Computed values

Within HSE06, the (10-10) surface of MgCd3Zn2S6 (space group P31m) (6.0 Å film) is found to have an ionization potential of 6.89 eV. KMnVF6(11-20) surface (space group P312) (8.2 Å film) was studied in r2SCAN+rVV10, where its ionization potential equals 5.24 eV. Within PBEsol, the (110) surface of wolframite-type MgMoO4 (space group P2/c) (10.9 Å film) is found to have an ionization potential of 7.41 eV. Cu2ZnI4(101) surface (space group I-42m) (21.3 Å film) was studied in sX-LDA, where its ionization potential equals 6.69 eV. KTlSe3(110) surface (space group Cmc21) (6.0 Å film) was studied in HISS+SOC, where its ionization potential equals 5.07 eV. Within HSE12s, InSnBr3(10-10) surface (space group R-3) (4.5 Å film) is found to have an ionization potential of 6.23 eV. The (010) surface plane of roterbärite (CuPdBiSe3) (7.9 Å film) was studied in PBEsol, where its ionization potential equals 5.18 eV. Within SCAN+rVV10, the (010) surface of Sc3GaAlN5 (space group Imm2) (8.8 Å film) is found to have an ionization potential of 4.21 eV. Within r2SCAN+rVV10, the (10-10) surface of IrF3 (space group R-3c) (5.7 Å film) is found to have an ionization potential of 6.44 eV. AlBN2(11-20) surface (space group R3m) (8.5 Å film) was studied in PBEsol, where its ionization potential equals 5.06 eV. A two-dimensional crystal of HBiSe2O6 (space group Cmc21) (3 layers) was studied in rVV10 (remark: doubtful), where its ionization potential equals 4.94 eV. A two-dimensional crystal of BiIn3Sb2Te9 (space group Cm) (2 layers) was studied in rVV10 (remark: doubtful), where its ionization potential equals 5.26 eV. Within PBEsol, LaAl3O6(001) surface (space group C2/c) (8.2 Å film) is found to have an ionization potential of 6.03 eV. Within r2SCAN+SOC, WSnF5(100) surface (space group C2/c) (8.4 Å film) is found to have an ionization potential of 4.18 eV. Within r²SCAN, a sheet of Pt3Se4Te2 (remark: doubtful) is found to have an ionization potential of 5.18 eV. Within r²SCAN, CdGaNO(110) surface (space group Pca21) (8.9 Å film) is found to have an ionization potential of 5.48 eV. Within PBEsol, BaEr2NiO5(100) surface (space group Immm) (5.5 Å film) (remark: doubtful) is found to have an ionization potential of 3.17 eV. Within PBEsol, a (110) slab of La3CuO6 (about 10 Å thick (on the ordered crystal's own axes), with S for the outermost O) is found to have an ionization potential of 5.67 eV. Within HISS, GaAl3P2As2(11-20) surface (space group P3m1) (5.9 Å film) is found to have an ionization potential of 6.27 eV. Within PBEsol, ordered Si0.5Sn0.5(10-10) surface (space group P-3m1) (3.7 Å film, hydrogen-capped) is found to have an ionization potential of 4.87 eV. Within r2SCAN+rVV10, TlNi3O6(010) surface (space group C2/m) (8.4 Å film) is found to have an ionization potential of 5.78 eV. Ca2CdBi2(100) surface (space group Cmc21) (7.1 Å film) was studied in vdW-DF2, where its ionization potential equals 4.26 eV. Within PBEsol, the (10-10) surface of InGeO3 (space group P-31m) (4.6 Å film) is found to have an ionization potential of 5.52 eV. The (11-20) surface of SrTiF6 (space group R-3m) (7.2 Å film) was studied in PBEsol, where its ionization potential equals 9.46 eV. CuAlSSe(010) surface (space group Cc) (15.3 Å film) was studied in HISS, where its ionization potential equals 6.62 eV. A sheet of HfZr2S6 (space group R-3) (1 layer) was studied in r2SCAN+rVV10, where its ionization potential equals 6.75 eV. Within HSE12s, a two-dimensional crystal of Y2GeCl2 (space group R-3m) (3 layers) is found to have an ionization potential of 4.45 eV. NaMnSi2O6(110) surface (space group C2/c) (12.6 Å film) was studied in r2SCAN+rVV10, where its ionization potential equals 5.63 eV. Within r²SCAN, the (010) surface of Cd3ZnS3Se (space group Cm) (6.1 Å film) is found to have an ionization potential of 6.25 eV. A two-dimensional crystal of Ge2O3 (space group R-3) (2 layers) was studied in r²SCAN, where its ionization potential equals 5.98 eV. A two-dimensional crystal of ordered In0.5Ga0.5Te was studied in r2SCAN+D3(BJ) (remark: doubtful), where its ionization potential equals 5.64 eV. Within EV93, V_Sn^{×} (next to 6 S) in a sheet of Sn2PtS5Se (27-atom cell) (remark: doubtful) is found to have an ionization potential of 4.98 eV.